Calculated properties

low-density amorphous InGaZnO<sub>4</sub> (5.53 g/cm³), In atom (neighbours O at 2.04, 2.06, 2.13, 2.20 and 2.23 Å; nearest metal Ga at 2.86 Å; 3.81 Å from the defect) at an O vacancy (charge +1; the missing O was bonded to 2 In and 2 Ga; nearest metals Ga at 1.9 Å, In at 2.1 Å, Ga at 2.5 Å, In at 2.6 Å and Ga at 3.4 Å) by HSE06 on r2SCAN geometries (remark: not checked against measurements; a learned potential made the glass; this method's Ga and In couplings were 30 to 70% too small in two measured radicals; the isotropic part lacks core polarization; this form is never the stable one in HSE06) -> isotropic part of the ¹¹⁵In hyperfine tensor 43.0 MHz, principal value of A(¹¹⁵In) with the smallest magnitude 42.1 MHz, principal value of A(¹¹⁵In) with the second-largest magnitude 42.3 MHz, ¹¹⁵In HFCC (largest-magnitude principal component) 44.6 MHz